## Si3Sn5 (P3m1, no. 156)
MACE-MPA-0 (machine-learned potential) results
remark: without LO-TO splitting
highest-frequency Γ mode without LO–TO splitting: 408 cm^-1

## NaBiTi2O6 (P4mm)
r2SCAN meta-GGA results
remark: without LO-TO splitting
highest-frequency Γ mode without LO–TO splitting: 800 cm^-1

## C3GeSi3Sn (P3m1, no. 156)
MACE-MPA-0 (machine-learned potential) results
remark: doubtful: it relaxed to a cell whose proportions differ from the given one's by over 8%; without LO-TO splitting
highest-frequency Γ mode without LO–TO splitting: 766 cm^-1

## Cd4PtRh (I4/mmm, no. 139)
MACE-MPA-0 (machine-learned potential) results
remark: without LO-TO splitting
highest-frequency Γ mode without LO–TO splitting: 190 cm^-1